YScTe3 [P21/m], (010) surface, 6.3 Å film by PET-OMAD-S (machine-learned potential) -> surface energy 0.68 J/m²
Sc4RuAg3 [P4/mmm] by SOGGA (remark: doubtful: it includes the strain energy of another functional's geometry) -> formation energy -0.36 eV per atom
Ti2WRh [P4/mmm], (110) surface, 4.4 Å film by DFT-PBEsol -> surface energy 2.57 J/m²
TiSiC2 [P6_3mc] by DFT-PBEsol -> calculated widest gap near the Fermi level 0.982 eV, calculated gap between filled and empty levels 0.982 eV
Pb4SeS2 [C2/m] by hybrid DFT (HSE06) -> volume 28.1 Å³ per atom
Pb3SeTe2 [P4/nmm] by DFT (r2SCAN) -> formation energy -0.55 eV per atom
SrRh2Zn2 [I4/mmm] by PBEsol+DMFT -> largest lasting moment of a d shell in the paramagnet 0.058 μB, largest instantaneous moment of a d shell 1.020 μB, mass enhancement of the quasiparticles 1.125
Sr3Nb2O7 [I4/mmm] by HISS -> density of states within about 0.4 eV of the Fermi level 0.191 states/eV per atom
Sc8Ta [I4/mmm], neutral H interstitial, 27-atom cell by HSE12s -> density of states within about 0.4 eV of the Fermi level 1.028 states/eV per atom
MoCo5(10-10) surface [P-62m], t_film = 15.1 Å by vdW-DF2 -> work function 4.92 eV
LaCu2SnSb(1 1 0) surface [P4/nmm], t_film = 4.4 Å by DFT (r2SCAN) (remark: doubtful) -> density of states within about 0.2 eV of the Fermi level 0.475 states/eV per atom
Pb3Sn2S4Se [C2] by hybrid DFT (HSE06) (remark: doubtful: the cells may differ in a second way, such as a distortion that only some of them made, so their differences needn't come from the stated change) -> calculated widest gap near the Fermi level 0.265 eV